| compound | symmetry | system | theory | remark | result |
|---|---|---|---|---|---|
| hexagonal lanthanum oxide | P-3m1, trigonal | manganese at the lanthanum position, charge +1, spin 3/2, about Cs symmetry, nucleus: O with 1 Mn at 1.79 Å and 3 La at 2.55 to 2.70 Å, 1.79 Å from the atom with the most spin, mean of 2 alike | r2SCAN on HSE06 geometries | this charge is never the stable one; in a test radical the isotropic part was over 25% off the all-electron value | isotropic ¹⁷O hyperfine coupling a -7.29 MHz; axial ¹⁷O hyperfine coupling b (A∥ = a + 2b) 6.36 MHz |
| monoclinic zirconia | - | aluminum at the zirconium position paired with fluorine at the oxygen position, charge +1, spin 1/2, on the O site with 3 Zr at a mean 2.09 Å, about C1 symmetry, nucleus: O with 4 Zr at 2.15 to 2.32 Å, 2.55 Å from the atom with the most spin | DD-PBE0 on HSE06 geometries | a lower, rearranged state exists | isotropic ¹⁷O hyperfine coupling a -5.31 MHz; axial ¹⁷O hyperfine coupling b (A∥ = a + 2b) -3.91 MHz; quadrupole coupling eQVzz/h of ¹⁷O -0.86 MHz; net spin on the atom (in its Voronoi cell) 0.020 electrons |
| low quartz (silica) | - | interstitial potassium, charge 0, spin 1/2, about C1 symmetry, nucleus: O with 2 Si at 1.61 to 1.74 Å and 1 K at 2.40 Å, 1.74 Å from the atom with the most spin | hybrid DFT (HSE06) | this charge is never the stable one | isotropic ¹⁷O hyperfine coupling a -33.9 MHz; axial ¹⁷O hyperfine coupling b (A∥ = a + 2b) -2.55 MHz; quadrupole coupling eQVzz/h of ¹⁷O -6.27 MHz; field-gradient asymmetry η 0.23; net spin on the atom (in its Voronoi cell) 0.024 electrons; net s spin on the atom (in its PAW sphere) 0.004 electrons |
| α-alumina | - | nitrogen at the oxygen position paired with interstitial copper, charge -1, spin 1/2, about C1 symmetry, nucleus: O with 4 Al at 1.81 to 2.08 Å and 1 Cu at 2.29 Å, 2.08 Å from the atom with the most spin | PBEsol on HSE06 geometries | this charge is never the stable one | isotropic ¹⁷O hyperfine coupling a -131 MHz; axial ¹⁷O hyperfine coupling b (A∥ = a + 2b) -11.0 MHz; quadrupole coupling eQVzz/h of ¹⁷O 1.90 MHz; net spin on the atom (in its Voronoi cell) 0.081 electrons |
| hafnon (hafnium silicate) | - | vanadium at the hafnium position, charge 0, spin 1/2, about D2d symmetry, nucleus: O with 1 Si at 1.63 Å, 1 Hf at 2.11 Å and 1 V at 2.17 Å, 2.17 Å from the atom with the most spin, mean of 4 alike | hybrid DFT (HSE06) | - | isotropic ¹⁷O hyperfine coupling a 6.37 MHz; axial ¹⁷O hyperfine coupling b (A∥ = a + 2b) 3.82 MHz; quadrupole coupling eQVzz/h of ¹⁷O 4.05 MHz; field-gradient asymmetry η 0.50; net spin on the atom (in its Voronoi cell) -0.023 electrons; net s spin on the atom (in its PAW sphere) -0.001 electrons |
| monoclinic hafnium oxide | P21/c, monoclinic | fluorine at the oxygen position paired with lutetium at the hafnium position, charge +1, spin 1/2, on the O site with 3 Hf at a mean 2.08 Å, about C1 symmetry, nucleus: O with 3 Hf at 2.04 to 2.16 Å, 2.83 Å from the atom with the most spin | DD-PBE0 on HSE06 geometries | - | isotropic ¹⁷O hyperfine coupling a -5.60 MHz; axial ¹⁷O hyperfine coupling b (A∥ = a + 2b) -6.80 MHz; quadrupole coupling eQVzz/h of ¹⁷O -1.05 MHz; net spin on the atom (in its Voronoi cell) 0.038 electrons |
| C-type yttrium oxide | - | silicon at the yttrium position paired with an oxygen-site vacancy, charge +2, spin 1/2, on the Y site with 6 O at a mean 2.28 Å, about C1 symmetry, nucleus: O with 1 Si at 1.68 Å and 3 Y at 2.46 to 2.76 Å, 2.46 Å from the atom with the most spin | r2SCAN on HSE06 geometries | in a test radical the isotropic part was over 25% off the all-electron value | isotropic ¹⁷O hyperfine coupling a -14.6 MHz; axial ¹⁷O hyperfine coupling b (A∥ = a + 2b) -2.59 MHz |
| HfZrO4 | Pc | Cr on Hf's site, polar orthorhombic phase, Hf and Zr in alternate (001) planes, charge -2, spin 2, about C1 symmetry, nucleus: O with 2 Zr at 2.06 to 2.18 Å and 1 Hf at 2.11 Å, 2.5 Å from the atom with the most spin | hybrid DFT (HSE06) | - | isotropic ¹⁷O hyperfine coupling a -7.33 MHz; axial ¹⁷O hyperfine coupling b (A∥ = a + 2b) -1.08 MHz; net spin on the atom (in its Voronoi cell) 0.037 electrons; net s spin on the atom (in its PAW sphere) 0.003 electrons; net p spin on the atom (in its PAW sphere) 0.014 electrons |
| β-gallium oxide | C2/m, monoclinic | lithium at the gallium position paired with an oxygen-site vacancy, charge -1, spin 1/2, on the O site with 3 Ga at a mean 1.91 Å and the Ga site with 6 O at a mean 2.00 Å, about C1 symmetry, nucleus: O with 4 Ga at 1.90 to 2.06 Å, 1.9 Å from the atom with the most spin | PBEsol on HSE06 geometries | this charge is never the stable one | isotropic ¹⁷O hyperfine coupling a -38.2 MHz; axial ¹⁷O hyperfine coupling b (A∥ = a + 2b) -8.09 MHz; quadrupole coupling eQVzz/h of ¹⁷O -2.23 MHz; net spin on the atom (in its Voronoi cell) 0.051 electrons |
| rutile (titanium dioxide) | - | rhodium at the titanium position, charge +1, spin 1, about Cs symmetry, nucleus: O with 1 Rh at 1.96 Å and 2 Ti at 1.96 to 2.00 Å, 1.96 Å from the atom with the most spin, mean of 4 alike | r2SCAN on HSE06 geometries | in a test radical the isotropic part was over 25% off the all-electron value | isotropic ¹⁷O hyperfine coupling a -6.41 MHz; axial ¹⁷O hyperfine coupling b (A∥ = a + 2b) -8.13 MHz |
| B1 magnesium oxide | - | nitrogen at the oxygen position paired with a magnesium-site vacancy, charge 0, spin 1/2, about Cs symmetry, nucleus: O with 5 Mg at 1.99 to 2.06 Å, 2.99 Å from the atom with the most spin | PBEsol on HSE06 geometries | this charge is never the stable one | isotropic ¹⁷O hyperfine coupling a -7.98 MHz; axial ¹⁷O hyperfine coupling b (A∥ = a + 2b) -5.67 MHz; quadrupole coupling eQVzz/h of ¹⁷O 1.00 MHz; net spin on the atom (in its Voronoi cell) 0.035 electrons |
| zircon-type ZrSiO4 | - | interstitial hydrogen, charge 0, spin 1/2, about C1 symmetry, nucleus: O with 1 Si at 1.64 Å and 2 Zr at 2.19 to 2.31 Å, 4.02 Å from the atom with the most spin | r2SCAN on HSE06 geometries | this charge is never the stable one; in a test radical the isotropic part was over 25% off the all-electron value | isotropic ¹⁷O hyperfine coupling a -4.93 MHz; axial ¹⁷O hyperfine coupling b (A∥ = a + 2b) -0.22 MHz |
| tetragonal strontium titanate | - | manganese at the titanium position, charge 0, spin 3/2, about C1 symmetry, nucleus: O with 1 Mn at 1.88 Å, 1 Ti at 2.04 Å and 3 Sr at 2.65 to 2.78 Å, 1.88 Å from the atom with the most spin | hybrid DFT (HSE06) | some of the distortion may be the host's own; its structure isn't quite that of the measured centre | isotropic ¹⁷O hyperfine coupling a 0.26 MHz; axial ¹⁷O hyperfine coupling b (A∥ = a + 2b) 3.95 MHz; quadrupole coupling eQVzz/h of ¹⁷O -5.05 MHz; field-gradient asymmetry η 0.01; net spin on the atom (in its Voronoi cell) 0.019 electrons; net p spin on the atom (in its PAW sphere) 0.004 electrons |